Calculated properties

[r²SCAN+SOC] CaLaZn in I4mm (remark: doubtful: it includes the strain energy of another functional's geometry): formation energy = -0.19 eV/atom
[r2SCAN meta-GGA] Ba3V4O13 in C2/c, monoclinic, substitutional H on the O site (site 1 of 7), 1 in 26: substitution energy = 5.11 eV
[DFT (PBEsol)] TaMo3Ge4Si4 in Pm, monoclinic, neutral Si vacancy (next to 2 Ge, 2 Mo, 2 Si and 2 Ta), 24-atom cell: density of states within about 0.4 eV of the Fermi level = 0.415 states/eV per atom
[HSE03] Ni3Te2Se4(010) surface in C2/m, monoclinic, 5.5 Å film: calculated band gap = 0.00 eV
[r²SCAN+rVV10] Y3IrNi2Al3 in P-62m, hexagonal: density of states within about 0.2 eV of the Fermi level = 0.755 states/eV per atom
[HSE06 hybrid DFT] chalcopyrite ZnSiAs2, substitutional Mn on the Zn site, 1 in 10: lattice constant a = 5.649 Å, lattice constant c = 10.93 Å, mean distance from the doped site to its 4 nearest neighbours = 2.534 Å, change in volume per atom = 0.584 %
[r2SCAN meta-GGA] Sc3Ir2Co in P-3m1, trigonal: density of states within about 0.4 eV of the Fermi level = 0.304 states/eV per atom, largest spin moment on one atom = 1.284 μB
[r2SCAN meta-GGA] LaCu2F6(010) surface in C2/m, monoclinic, 6.1 Å film: largest spin moment on one atom = 0.655 μB
[r²SCANh] ordered Ga0.875Al0.125As0.125Sb0.875 in R3m, rhombohedral, neutral Al antisite on the Sb site (site 7 of 7), 48-atom cell: calculated gap between filled and empty levels = 0.000 eV
[DD-RSH-CAM] ordered CdS0.25Se0.75 in Pmm2, orthorhombic, neutral S antisite on the Se site (site 2 of 2), 32-atom cell: calculated widest gap near the Fermi level = 1.991 eV, calculated gap between filled and empty levels = 1.991 eV
[r2SCAN meta-GGA] Sc8As3Te3Se in R-3m, neutral Te interstitial, 30-atom cell: density of states within about 0.4 eV of the Fermi level = 0.486 states/eV per atom
[DFT-LDA] AlGaTeSe4 in I-4: formation energy = -0.51 eV/atom
[r2SCAN meta-GGA] Au2AgZn, (110) film, about 10 Å thick, with In for the outermost Ag: work function = 4.59 eV
[r²SCAN+rVV10] ordered Sn0.5Ge0.5Se2 in P2/m, monoclinic: calculated band gap = 0.27 eV
[r2SCAN meta-GGA] Mo5Ag in C2/m, (110) surface, 7.7 Å film: surface energy = 2.70 J/m2
[MS-B86bl] Sr2Cu4GaSn3 in P-4m2, tetragonal, neutral Xe interstitial defect, 30-atom cell: density of states within about 0.4 eV of the Fermi level = 0.349 states/eV per atom
[optB86b-vdW] In3Ga2AlAs6 in Pmm2, orthorhombic, substitutional Ge on the Ga site, 1 in 4: calculated gap between filled and empty levels = 0.000 eV
[HSE06 hybrid DFT] Ag2SnTe3 in Cc, monoclinic: calculated widest gap near the Fermi level = 0.431 eV, calculated gap between filled and empty levels = 0.431 eV; vs expt.: Ag2SnTe3 (phase not stated): band gap 0.08 eV (thermal gap, transport)
[optPBE-vdW] rock-salt CdS in Fm-3m, Gd substituting for Cd, 1 in 16: calculated widest gap near the Fermi level = 0.237 eV, calculated gap between filled and empty levels = 0.000 eV; vs expt.: undoped CdS (wurtzite, P63mc): band gap 2.5 eV (bulk)
[DFT-LDA] ZrCuGa in F-43m, cubic: density of states within about 0.4 eV of the Fermi level = 0.203 states/eV per atom
[vdW-DF2] Y4MnRe5Ni2Si8 in I-42m, tetragonal: density of states within about 0.4 eV of the Fermi level = 0.652 states/eV per atom, spin polarisation near the Fermi level = -2.76 %, largest spin moment on one atom = 2.260 μB
[r2SCAN meta-GGA] ZrPdZn11 in P-1, triclinic, neutral Zn vacancy (next to 2 Pd and 8 Zn), 26-atom cell, from the pure elements: formation energy = 1.02 eV
[WC] CaNb3O6 in Immm, orthorhombic, substitutional Cl on the O site (site 3 of 3), 1 in 24 (remark: doubtful: it includes the strain energy of another functional's geometry): substitution energy = 4.27 eV
[PET-MAD-S 1.6 (machine-learned potential)] BaScAuSe3 in P21/m, monoclinic: elastic Debye temperature = 218.8 K